Computed values

Task: estimate the DFT (PBE) result for the PbSnGe<sub>2</sub>(11-20) surface [P3m1] (film 8.9 angstroms in thickness).
Answer: ionization potential 4.42 eV

Q: What does DFT (r2SCAN) give for a Sb substitutional on Ge (3-fold site) in SnGe<sub>2</sub>SeTe<sub>2</sub> [P3m1] (1 of 8 replaced)?
A: The lattice constant a is 4.220 Å, the lattice constant c is 11.17 Å, the mean distance from the doped site to its 3 nearest neighbours is 2.940 Å and the change in volume per atom is 1.824 %.